compound; method; remark; result
cuprite Cu2O(111) on top of orthorhombic RuAs2(010); r2SCAN+rVV10; -; "work per unit area to separate the interface into two free surfaces 1.71 J/m²; d_min (film–substrate) 2.31 Å; interface dipole -0.28 eV"
orthorhombic P(010) on top of orthorhombic MoO3(100); r2SCAN+rVV10; -; "work per unit area to separate the interface into two free surfaces 0.28 J/m²; d_min (film–substrate) 2.98 Å; interface dipole -1.96 eV"
cubic ZnS(110) on top of cubic CaTe(100); r2SCAN+rVV10; -; "work per unit area to separate the interface into two free surfaces 0.30 J/m²; d_min (film–substrate) 2.76 Å; interface dipole 0.70 eV"
orthorhombic Ba5Sb4(001) on top of orthorhombic GaO2H(100); r2SCAN+rVV10; -; "work per unit area to separate the interface into two free surfaces 0.54 J/m²; d_min (film–substrate) 2.70 Å; interface dipole -1.40 eV"
cubic PdCu3(110) on top of c-BN(110); r2SCAN+rVV10; this method failed a lab check: work of separation; work per unit area to separate the interface into two free surfaces 1.87 J/m²
orthorhombic Sb2Se3(100) on top of tetragonal ZnSnAs2(110); r2SCAN+rVV10; -; "work per unit area to separate the interface into two free surfaces 0.50 J/m²; d_min (film–substrate) 2.42 Å; interface dipole -0.31 eV"
tetragonal MnIr(110) on top of cubic ScSb(100); r2SCAN+rVV10; -; "work per unit area to separate the interface into two free surfaces 2.81 J/m²; d_min (film–substrate) 2.61 Å; work function difference (MnIr minus ScSb) 0.56 eV"
C2/m SrBi2O4(100) on F-43m LiAlSi(110); r2SCAN+rVV10; -; "work per unit area to separate the interface into two free surfaces 0.89 J/m²; d_min (film–substrate) 1.76 Å; interface dipole -1.66 eV"